[HSE06] HgO48Pb16Zr15 (R3, no. 146): magnetic moment = 0.00 μB/atom
[r2SCAN+U+rVV10] Cr3Fe2O12 (R-3, no. 148): magnetic moment = 0.00 μB/atom